Computed values

When the Si$_{2}$Cl$_{6}$* → SiCl$_{2}$SiCl$_{3}$* + Cl* step on Si-terminated TaSi$_{2}$(10-12) at a N(CH$_{3}$)$_{2}$ precoverage of 2.6 nm⁻² (in-plane cell area 1.53 nm²) is calculated with harmonic transition-state theory on rev-vdW-DF2 (remark: this method missed its lab check on clean surfaces' barriers; may be too fast, as any rise to the separated fragments isn't counted), the log₁₀ of the forward rate constant k$_{f}$ (s⁻¹) at 200 °C is 1.5, the log₁₀ of the forward rate constant k$_{f}$ (s⁻¹) at 300 °C is 3.6, the log₁₀ of the forward rate constant k$_{f}$ (s⁻¹) at 400 °C is 5.0 and the log10 of the reactive uptake coefficient at 300 °C, excluding site blocking by the layer is -7.6.
We ran harmonic transition-state theory on r2SCAN+rVV10//rev-vdW-DF2 on the reaction Ru(CH2CHCHCH2)(PhEt)* → Ru(CH2CHCCH2)(PhEt)* + H* on Ru(10-15) precovered with 11.8 H per nm² (1.69 nm² cell, PhEt: ethylbenzene) (remark: the same calculation in rev-vdW-DF2 missed its lab check on clean surfaces' barriers; an adsorbate's ring lies on the surface, and has nearly left its metal; may be too fast, as any rise to the separated fragments isn't counted) and found that its log₁₀ of the forward rate constant k$_{f}$ (s⁻¹) at 200 °C is 5.9, its log₁₀ of the forward rate constant k$_{f}$ (s⁻¹) at 300 °C is 7.2 and its log₁₀ of the forward rate constant k$_{f}$ (s⁻¹) at 400 °C is 8.1.
When the reaction Mo(PhEt)2* + O* → Mo(PhEt)* + cyclo[C(CH2CH3)CHCH(O)CHCHCH]* on Mo(111) (PhEt: ethylbenzene) is calculated with harmonic transition-state theory on optB88-vdW//rev-vdW-DF2 (remark: the same calculation in rev-vdW-DF2 missed its lab check on barriers; an adsorbate's ring lies on the surface, and has nearly left its metal; the barrier may be far too high, as the path may not begin at the reactant's lowest pose; only an estimate, as no saddle converged), the 200 °C forward rate constant per site at unit coverages, log10(k/s⁻¹) is 6.3, the 300 °C forward rate constant per site at unit coverages, log10(k/s⁻¹) is 7.4 and the 400 °C forward rate constant per site at unit coverages, log10(k/s⁻¹) is 8.1.
When the reaction Si2H6* → SiH3SiH2* + H* on Si-terminated C54-TiSi2(111) precovered with 3.9 (Cp) per nm² (in-plane cell area 1.82 nm²) is calculated with harmonic transition-state theory on optB88-vdW//rev-vdW-DF2 (remark: the same calculation in rev-vdW-DF2 missed its lab check on clean surfaces' barriers; the layer has a lower arrangement that the search missed; the saddle has no imaginary mode on a rigid slab; getting through the layer probably has a higher barrier), the log₁₀ of the forward rate constant k$_{f}$ (s⁻¹) at 200 °C is 1.7, the log₁₀ of the forward rate constant k$_{f}$ (s⁻¹) at 300 °C is 3.2, the log₁₀ of the forward rate constant k$_{f}$ (s⁻¹) at 400 °C is 4.2 and the log10 of the reactive uptake coefficient at 300 °C, excluding site blocking by the layer is -8.5.
When the reaction Al(acac)(CH3)2* → Al(acac)(CH3)* + CH3* on Ni(111) (acac: acetylacetonate) is calculated with harmonic transition-state theory on optB88-vdW//rev-vdW-DF2 (remark: the same calculation in rev-vdW-DF2 missed its lab check on barriers; a pose with a barely broken bond is lower; DFT didn't follow the whole path), the log₁₀ of the forward rate constant k$_{f}$ (s⁻¹) at 200 °C is 9.9, the log₁₀ of the forward rate constant k$_{f}$ (s⁻¹) at 300 °C is 10.2 and the log₁₀ of the forward rate constant k$_{f}$ (s⁻¹) at 400 °C is 10.5.
We ran harmonic transition-state theory on RPBE//rev-vdW-DF2 on the RuCl2(CO)3* → RuCl2(CO)2* + CO* step on Al-terminated RuAl(100) already holding 3.7 C2H5* per nm² (1.07 nm² cell) (remark: the layer rearranges into a higher form than its reference, and a lower one may exist; may be too fast, as any rise to the separated fragments isn't counted) and found that its log₁₀ of the forward rate constant k$_{f}$ (s⁻¹) at 200 °C is -1.2, its log₁₀ of the forward rate constant k$_{f}$ (s⁻¹) at 300 °C is 1.0 and its log₁₀ of the forward rate constant k$_{f}$ (s⁻¹) at 400 °C is 2.6.
We ran harmonic transition-state theory on rev-vdW-DF2 on the reaction Cu(dmap)2* → Cu(CH3N(CH3)CH2C(CH3)O)(dmap)* + H* on Al-terminated θ-CuAl2(001) (dmap: 1-dimethylamino-2-propoxide) (remark: this method missed its lab check on barriers; a bond is so stretched that an adsorbate may be little more than its pieces; the barrier may be too low, as DFT didn't follow the whole path; the barrier may be far too high, as the path may not begin at the reactant's lowest pose) and found that its log₁₀ of the forward rate constant k$_{f}$ (s⁻¹) at 200 °C is 0.1, its log₁₀ of the forward rate constant k$_{f}$ (s⁻¹) at 300 °C is 2.6 and its log₁₀ of the forward rate constant k$_{f}$ (s⁻¹) at 400 °C is 4.3.
We ran harmonic transition-state theory on r2SCAN+rVV10//rev-vdW-DF2 on loss of one Cl atom from adsorbed SiCl$_{2}$F to the surface, forming SiClF* and Cl*, on Si-terminated Mo$_{5}$Si$_{3}$(110) (remark: the same calculation in rev-vdW-DF2 missed its lab check on barriers) and found that its log₁₀ of the forward rate constant k$_{f}$ (s⁻¹) at 200 °C is 9.5, its log₁₀ of the forward rate constant k$_{f}$ (s⁻¹) at 300 °C is 10.1, its log₁₀ of the forward rate constant k$_{f}$ (s⁻¹) at 400 °C is 10.5 and its log10 of the reverse rate constant in s⁻¹ at 300 °C, per site at unit coverages is 3.4.
We ran harmonic transition-state theory on optB88-vdW//rev-vdW-DF2 on the reaction SiHCl3* → SiHCl2* + Cl* on Si-terminated Mo3Si(110) precovered with 5.9 I per nm² (1.35 nm² cell) (remark: the same calculation in rev-vdW-DF2 missed its lab check on clean surfaces' barriers; the layer rearranges into a higher form than its reference, and a lower one may exist; only an estimate, as no saddle converged) and found that its log₁₀ of the forward rate constant k$_{f}$ (s⁻¹) at 200 °C is -10.6, its log₁₀ of the forward rate constant k$_{f}$ (s⁻¹) at 300 °C is -6.8, its log₁₀ of the forward rate constant k$_{f}$ (s⁻¹) at 400 °C is -4.1 and its log10 of the reactive uptake coefficient at 300 °C, excluding site blocking by the layer is -19.5.
When the surface reaction Rh(hfac)(CO)$_{2}$* -> Rh(hfac)(CO)* + CO* over the (211) facet of Rh precovered with 11.2 B per nm² (1.78 nm² cell, hfac: hexafluoroacetylacetonate) is calculated with harmonic transition-state theory on optB88-vdW//rev-vdW-DF2 (remark: the same calculation in rev-vdW-DF2 missed its lab check on clean surfaces' barriers; may be too fast, as any rise to the separated fragments isn't counted), the log₁₀ of the forward rate constant k$_{f}$ (s⁻¹) at 200 °C is 11.9, the log₁₀ of the forward rate constant k$_{f}$ (s⁻¹) at 300 °C is 12.1, the log₁₀ of the forward rate constant k$_{f}$ (s⁻¹) at 400 °C is 12.3 and the common logarithm of the reaction probability per molecule striking the surface from the gas at 300 °C is 0.0.
When the reaction Hf(N(CH3)2)CpN* → Hf(N(CH3)2)(Cp)* + N* on Hf/N-terminated HfN(100) is calculated with harmonic transition-state theory on rev-vdW-DF2 (remark: this method missed its lab check on barriers), the log₁₀ of the forward rate constant k$_{f}$ (s⁻¹) at 200 °C is -15.0, the log₁₀ of the forward rate constant k$_{f}$ (s⁻¹) at 300 °C is -10.1, the log₁₀ of the forward rate constant k$_{f}$ (s⁻¹) at 400 °C is -6.7 and the log10 of the reverse rate constant in s⁻¹ at 300 °C, per site at unit coverages is 9.6.
We ran harmonic transition-state theory on rev-vdW-DF2 on the reaction Co(Me-amd)2* → Co(Me-amd)* + Me-amd* on Co/Si-terminated CoSi(100) precovered with 2.6 N(CH3)2 per nm² (1.56 nm² cell, Me-amd: N,N'-dimethylacetamidinate) (remark: this method missed its lab check on clean surfaces' barriers; a lower path may have been missed; DFT didn't follow the whole path; may be too fast, as any rise to the separated fragments isn't counted) and found that its log₁₀ of the forward rate constant k$_{f}$ (s⁻¹) at 200 °C is 12.3, its log₁₀ of the forward rate constant k$_{f}$ (s⁻¹) at 300 °C is 12.6, its log₁₀ of the forward rate constant k$_{f}$ (s⁻¹) at 400 °C is 12.8 and its log10 of the reactive uptake coefficient at 300 °C, excluding site blocking by the layer is 0.0.
When the reaction Al(CH3)2Cl* → Al(CH3)2* + Cl* on Al-terminated γ-TiAl(110) precovered with 3.7 CH3CH(CH3)O per nm² (in-plane cell area 1.37 nm²) is calculated with harmonic transition-state theory on rev-vdW-DF2 (remark: this method missed its lab check on clean surfaces' barriers; an adsorbed state may be short-lived; the layer rearranges into a higher form than its reference, and a lower one may exist; the search may have missed a lower arrangement of the layer; no saddle, as the path falls straight to the products; may be too fast, as any rise to the separated fragments isn't counted), the log₁₀ of the forward rate constant k$_{f}$ (s⁻¹) at 200 °C is 6.8, the log₁₀ of the forward rate constant k$_{f}$ (s⁻¹) at 300 °C is 7.3 and the log₁₀ of the forward rate constant k$_{f}$ (s⁻¹) at 400 °C is 7.6.
We ran harmonic transition-state theory on rev-vdW-DF2 on the reaction WH2Cp2* → WHCp2* + H* on W(110) (remark: this method missed its lab check on barriers; an adsorbate's ring lies on the surface, and has nearly left its metal; it probably has a faster way to split) and found that its log₁₀ of the forward rate constant k$_{f}$ (s⁻¹) at 200 °C is 11.5, its log₁₀ of the forward rate constant k$_{f}$ (s⁻¹) at 300 °C is 11.9, its log₁₀ of the forward rate constant k$_{f}$ (s⁻¹) at 400 °C is 12.2 and its log10 of the reverse rate constant in s⁻¹ at 300 °C, per site at unit coverages is 9.7.
When the formation of ScBr$_{2}$* and Br* from ScBr$_{3}$* on the Al/Sc-terminated Al$_{3}$Sc(111) slab with Al preadsorbed at an areal density of 16.4 nm⁻² (in-plane cell area 1.16 nm²) is calculated with harmonic transition-state theory on rev-vdW-DF2 (remark: this method missed its lab check on clean surfaces' barriers; the surface itself rearranges; the barrier may be too high, as the path starts above the reactants' lowest state; may be too fast, as any rise to the separated fragments isn't counted), the log₁₀ of the forward rate constant k$_{f}$ (s⁻¹) at 200 °C is 1.6, the log₁₀ of the forward rate constant k$_{f}$ (s⁻¹) at 300 °C is 3.6 and the log₁₀ of the forward rate constant k$_{f}$ (s⁻¹) at 400 °C is 4.9.
When the reaction Ir(EtCp)(CO)2* → Ir(cyclo[C(CHCH3)CHCHCHCH])(CO)2* + H* on Ir(111) precovered with 5.6 CO per nm² (in-plane cell area 1.61 nm²) is calculated with harmonic transition-state theory on r2SCAN+rVV10//rev-vdW-DF2 (remark: the same calculation in rev-vdW-DF2 missed its lab check on clean surfaces' barriers; may be too fast, as any rise to the separated fragments isn't counted), the log₁₀ of the forward rate constant k$_{f}$ (s⁻¹) at 200 °C is 7.1, the log₁₀ of the forward rate constant k$_{f}$ (s⁻¹) at 300 °C is 8.1 and the log₁₀ of the forward rate constant k$_{f}$ (s⁻¹) at 400 °C is 8.7.